DFT results

Zr2FeCo3 [R-3m] by r2SCAN + spin-orbit coupling → orbital moments (spins along c, Zr) -0.024 μB, orbital moments (spins along c, Fe) 0.056 μB, orbital moments (spins along a, Zr) -0.024 μB
cinnabar mercury(II) telluride by r2SCAN + spin-orbit coupling (remark: The undoped crystal's own electrons and holes change the coefficient by 10 μV/K or more up to 10¹⁸ per cm³ at 600 K and up to 10¹⁹ at 900 K, and the second set's often at heavier doping and lower temperature too. Those values, of which some even have their sign reversed, hang on the gap, and on giving electrons and holes the same relaxation time. r2SCAN usually makes a gap too narrow. HSE06 gives these bands a gap of 0.89 eV) → undoped conductivity over relaxation time (a, 300 K) 6.2e-06 ×10¹⁸ per Ω m s, undoped conductivity over relaxation time (c, 300 K) 9.6e-06 ×10¹⁸ per Ω m s
cubic RhCoMnTi [F-43m] by DFT (r2SCAN) → bulk over shear modulus 2.74
hexagonal elemental erbium [P63/mmc] by hybrid DFT (HSE06) (remark: 4f moments left out) → spin moment of Er 0.38 μB [measured: ordered moment = 9 μB (hcp, for Er, neutron diffraction)]
amorphous Ge7Se62Te31 by DFT (r2SCAN) → static dielectric constant 13.545
delafossite silver indium oxide [R-3m], Mg_In defect, chemical potentials set by the host's decomposition products by r2SCAN with HSE06 band edges → formation energy with Fermi level at valence band top (charge 0) 1.53 eV, formation energy with Fermi level at valence band top (charge -1) 1.64 eV
BTe [R-3m] by HSE06 + spin-orbit coupling → undoped Seebeck coefficient (a, 900 K) -158 μV/K
monoclinic PtCo2 [C2/m] by DFT (r2SCAN) → field gradient Vzz (Pt) -6.51 ×10²¹ V/m², field gradient's asymmetry (Pt) 0.45